Calculated properties

With mBJ, we obtain for InGa2AlO6 (indium gallium aluminum oxide) in R-3 (at 5 GPa) a calculated minimum vertical band gap of 5.069 eV.

Experimentally, MgSe (F-43m) has a band gap of 4.05 eV (zinc blende, 300 K). With rMGGAC, we obtain for B3 magnesium selenide a calculated minimum vertical band gap of 4.181 eV.

Calculations on Sr2Bi2O7 (strontium bismuth oxide) in Imma (-0.8% uniaxial strain along [001]) with M06-SX yield a calculated minimum vertical band gap of 2.382 eV.

With HSE06, we obtain for YZnPO in R-3m (+2.25% shear strain between [1-100] and [11-20]) a calculated minimum vertical band gap of 2.008 eV, a strain energy of 1.619 meV/atom and a tangential stress of 1.399 GPa.

With HSEsol, we obtain for AlB2P2As in I-4m2 (+2% biaxial strain in the (001) plane) a calculated minimum vertical band gap of 1.359 eV.

With B3PW91, we obtain for LiHfIrGe (lithium hafnium iridium germanide) in F-43m a calculated minimum vertical band gap of 2.598 eV.

With HSE06@PBE, we obtain for Mg3Se2Te in I-4m2 a calculated minimum vertical band gap of 2.935 eV.

With HSE06, we obtain for Al3AsSb2 in Imm2 a calculated minimum vertical band gap of 1.790 eV.